First-principles data

VASP (PBEsol with hybrid band edges) gives Ge, doped with 10^19.8 cm⁻³ Ga, grown at 600 °C a decimal logarithm of the hole number density per cubic centimetre of 19.80, a log₁₀ of the solubility C_sol in cm⁻³ of 20.39 and a thermodynamic supersaturation of -0.306 eV.
VASP (PBEsol) predicts that the 3C polytype of SiC containing 10^17.5 B dopant atoms/cm³ after growth at 1400 °C in a 10^−1 bar hydrogen ambient with anion share 1 (remark: hydrogen from H2 or its compound with the anion, whichever gives it the lower chemical potential) has a decimal logarithm of the hole number density per cubic centimetre of 17.40, a log10 of the compensating charge density in cm⁻³ of 14.22 and a thermodynamic supersaturation of -0.268 eV.
VASP (PBEsol with hybrid band edges) predicts that GaAs grown in a hydrogen ambient (10^−1 bar, 720 °C, anion share 0.9) with Mg at a doping level of 10^18.3 cm⁻³ and given a post-growth anneal at 550 °C has a decimal logarithm of the hole number density per cubic centimetre of 18.29, a log10 of the compensating charge density in cm⁻³ of 16.59 and a thermodynamic supersaturation of -0.117 eV.
VASP (PBEsol with hybrid band edges) predicts that Si with 10% Ge, doped with 10^19.25 cm⁻³ Ga, grown at 800 °C has a decimal logarithm of the hole number density per cubic centimetre of 19.25, a log10 of the compensating charge density in cm⁻³ of 13.39 and a thermodynamic supersaturation of -0.0628 eV.
VASP (PBEsol) predicts that GaSb doped to 10^19.05 cm⁻³ with zinc and grown at 450 °C with the anion chemical potential a fraction 0.6 of the way from the anion-poor to the anion-rich limit has a decimal logarithm of the hole number density per cubic centimetre of 19.15, an acceptor level measured from the valence-band edge of 0.0105 eV, a log10 of the compensating charge density in cm⁻³ of 12.2 and a thermodynamic supersaturation of -0.620 eV.
VASP (PBEsol with hybrid band edges) gives GaAs doped to 10^20 cm⁻³ with zinc and grown at 900 °C with the anion chemical potential a fraction 1 of the way from the anion-poor to the anion-rich limit a decimal logarithm of the hole number density per cubic centimetre of 19.81, a log₁₀ of the solubility C_sol in cm⁻³ of 20.17 and a thermodynamic supersaturation of -0.0742 eV.
VASP (PBEsol with hybrid band edges) predicts that CuGaS2, doped with 10^16 cm⁻³ Zn, grown at 950 °C with anion share 1 and copper share 1 has a decimal logarithm of the hole number density per cubic centimetre of 18.33, a log10 of the compensating charge density in cm⁻³ of 19.54, a log₁₀ of the solubility C_sol in cm⁻³ of 21.34 and a thermodynamic supersaturation of -1.37 eV.
HSE (33% exact exchange) defect energies in mass action gives GaP grown in a hydrogen ambient (10^−2 bar, 700 °C, anion share 0.55) with Zn at a doping level of 10^17.1 cm⁻³ and given a post-growth anneal at 500 °C a decimal logarithm of the hole number density per cubic centimetre of 17.07, a log₁₀ of the solubility C_sol in cm⁻³ of 18.75 and a thermodynamic supersaturation of -0.621 eV.